DFT results

r2SCAN+rVV10 shifted to the HSE06 gap predicts that AgSbBr4 (space group C2/c) has a real part of the refractive index for E ∥ b at 589 nm of 2.38, a n (E ∥ a, λ = 589 nm) of 2.45 and a refractive index n for 589 nm light polarised normal to (001) of 2.90.
r2SCAN+U+rVV10 shifted to the HSE06 gap predicts that BaCa2MnCl8 (space group P2/m) has a refractive index at 589 nm at 41° to the c axis of 1.72, an index of refraction at 42° to the a-axis for a wavelength of 589 nm of 1.72 and a real part of the refractive index for E ∥ b at 589 nm of 1.74.
r2SCAN+rVV10 shifted to the HSE06 gap gives Ba7Bi4O (space group C2/m) a principal refractive index at 589 nm (axis nearly normal to the ab plane) of 3.17, a real part of the refractive index for E ∥ b at 589 nm of 3.22 and an index of refraction at 5° to the a-axis for a wavelength of 589 nm of 3.85.
r2SCAN+rVV10 shifted to the HSE06 gap gives Na2LiAsSe4 (space group I-4) a refractive index at 589 nm (E ⊥ c) of 2.61 and a refractive index at 589 nm for light polarized along c of 2.47.
r2SCAN+U shifted to the HSE06 gap gives Sr3LaFe2Ta2O12 (space group P1) a principal refractive index at 589 nm (37° from b) of 2.23, an index of refraction at 37° to the a-axis for a wavelength of 589 nm of 2.24 and a refractive index at 589 nm at 9° to the c axis of 2.30.
r2SCAN+rVV10 shifted to the HSE06 gap predicts that CdZnTeSe (space group I212121) has a n (E ∥ a, λ = 589 nm) of 2.86, a real part of the refractive index for E ∥ b at 589 nm of 2.87 and a refractive index at 589 nm for light polarized along c of 2.89.
r2SCAN shifted to the HSE06 gap gives KTlZnF4 (space group I4mm) a refractive index at 589 nm (E ⊥ c) of 1.70 and a refractive index at 589 nm for light polarized along c of 1.69.
r2SCAN+rVV10 shifted to the HSE06 gap predicts that C17H17BrO3 (space group P-1) has a principal refractive index at 589 nm (35° from b) of 1.60, a refractive index at 589 nm at 43° to the c axis of 1.77 and an index of refraction at 48° to the a-axis for a wavelength of 589 nm of 1.85.
r2SCAN shifted to the HSE06 gap gives E-type Ho2Si2O7 (space group Pnma) a n (E ∥ a, λ = 589 nm) of 1.74, a real part of the refractive index for E ∥ b at 589 nm of 1.75 and a refractive index at 589 nm for light polarized along c of 1.74.
r2SCAN shifted to the HSE06 gap predicts that CaY2F8 (space group Fmm2) has a n (E ∥ a, λ = 589 nm) of 1.48, a real part of the refractive index for E ∥ b at 589 nm of 1.49 and a refractive index at 589 nm for light polarized along c of 1.48.
r2SCAN+rVV10 shifted to the HSE06 gap predicts that NaTlIn2Br8 (space group R32) has a refractive index at 589 nm (E ⊥ c) of 1.95 and a refractive index at 589 nm for light polarized along c of 1.93.
r2SCAN+rVV10 shifted to the HSE06 gap gives C7H10N6O8 (space group C2/c) a refractive index at 589 nm at 15° to the c axis of 1.49, a real part of the refractive index for E ∥ b at 589 nm of 1.78 and an index of refraction at 32° to the a-axis for a wavelength of 589 nm of 1.82.
r2SCAN+rVV10 shifted to the HSE06 gap predicts that Na3Sr3GaAs4 (space group P63mc) has a refractive index at 589 nm (E ⊥ c) of 3.18 and a refractive index at 589 nm for light polarized along c of 3.14.
r2SCAN shifted to the HSE06 gap gives Ag5IF4 (space group C2/m) a real part of the refractive index for E ∥ b at 589 nm of 2.29, a principal refractive index at 589 nm (axis nearly normal to the ab plane) of 2.41 and an index of refraction at 8° to the a-axis for a wavelength of 589 nm of 2.61.
r2SCAN shifted to the HSE06 gap predicts that CaGe(BO3)2 (space group R-3) has a refractive index at 589 nm (E ⊥ c) of 1.77 and a refractive index at 589 nm for light polarized along c of 1.69.
r2SCAN shifted to the HSE06 gap predicts that HfF4 (space group P21/c) has a real part of the refractive index for E ∥ b at 589 nm of 1.59, an index of refraction at 12° to the a-axis for a wavelength of 589 nm of 1.60 and a refractive index at 589 nm at 28° to the c axis of 1.61.
r2SCAN+rVV10 shifted to the HSE06 gap predicts that Sr6Te5 (space group C2/m) has a real part of the refractive index for E ∥ b at 589 nm of 1.95, a refractive index at 589 nm at 31° to the c axis of 2.16 and an index of refraction at 12° to the a-axis for a wavelength of 589 nm of 2.45.
r2SCAN shifted to the HSE06 gap gives YAmV2O8 (space group I-4m2) a refractive index at 589 nm (E ⊥ c) of 2.02 and a refractive index at 589 nm for light polarized along c of 2.18.
r2SCAN shifted to the HSE06 gap predicts that LaAcH6 (space group R-3m) has a refractive index at 589 nm (E ⊥ c) of 3.05 and a refractive index at 589 nm for light polarized along c of 3.09.
r2SCAN+U shifted to the HSE06 gap predicts that MnSb2O6 (space group P-31m) has a refractive index at 589 nm (E ⊥ c) of 1.98 and a refractive index at 589 nm for light polarized along c of 1.91.
r2SCAN shifted to the HSE06 gap predicts that KTlHfF6 (space group P-31c) has a refractive index at 589 nm (E ⊥ c) of 1.54 and a refractive index at 589 nm for light polarized along c of 1.53.
r2SCAN+rVV10 shifted to the HSE06 gap gives AlSO2Cl3 (space group P-1) a principal refractive index at 589 nm (33° from b) of 1.59, a refractive index at 589 nm at 36° to the c axis of 1.68 and an index of refraction at 37° to the a-axis for a wavelength of 589 nm of 1.84.
r2SCAN shifted to the HSE06 gap predicts that Na4O(CO3) (space group P1) has an index of refraction at 28° to the a-axis for a wavelength of 589 nm of 1.47, a refractive index at 589 nm at 19° to the c axis of 1.59 and a principal refractive index at 589 nm (5° from b) of 1.62.
r2SCAN+rVV10 shifted to the HSE06 gap gives Rb2Pb3Br8 (space group C2/m) a n (E ∥ a, λ = 589 nm) of 1.97, a refractive index n for 589 nm light polarised normal to (001) of 1.99 and a real part of the refractive index for E ∥ b at 589 nm of 2.00.
r2SCAN+rVV10 shifted to the HSE06 gap predicts that SbNS2F6 (space group C2/m) has a refractive index at 589 nm at 26° to the c axis of 1.54, a real part of the refractive index for E ∥ b at 589 nm of 1.54 and an index of refraction at 26° to the a-axis for a wavelength of 589 nm of 2.83.
r2SCAN+U shifted to the HSE06 gap predicts that Mn2ScInO6 (space group R3) has a refractive index at 589 nm (E ⊥ c) of 2.44 and a refractive index at 589 nm for light polarized along c of 3.41.
r2SCAN shifted to the HSE06 gap gives Y3CuGeSe7 (space group P63) a refractive index at 589 nm (E ⊥ c) of 3.13 and a refractive index at 589 nm for light polarized along c of 3.05.
r2SCAN+rVV10 shifted to the HSE06 gap gives C12H8Cl2CoN4S2 (space group P-1) an index of refraction at 35° to the a-axis for a wavelength of 589 nm of 1.74, a refractive index at 589 nm at 20° to the c axis of 1.94 and a principal refractive index at 589 nm (37° from b) of 2.08.
r2SCAN+U shifted to the HSE06 gap predicts that K3Mn(AsO4)2 (space group C2/m) has an index of refraction at 25° to the a-axis for a wavelength of 589 nm of 1.73, a refractive index at 589 nm at 27° to the c axis of 1.83 and a real part of the refractive index for E ∥ b at 589 nm of 1.83.
r2SCAN+rVV10 shifted to the HSE06 gap predicts that K2AuBr2Cl2 (space group Fmmm) has a n (E ∥ a, λ = 589 nm) of 1.67, a real part of the refractive index for E ∥ b at 589 nm of 1.50 and a refractive index at 589 nm for light polarized along c of 1.09.
r2SCAN+rVV10 shifted to the HSE06 gap predicts that Ag2PtI6 (space group P-31m) has a refractive index at 589 nm (E ⊥ c) of 2.81 and a refractive index at 589 nm for light polarized along c of 2.31.
r2SCAN shifted to the HSE06 gap with spin–orbit coupling predicts that Ba3Bi2O6 (space group I4/mmm) has a refractive index at 589 nm (E ⊥ c) of 2.68 and a refractive index at 589 nm for light polarized along c of 2.38.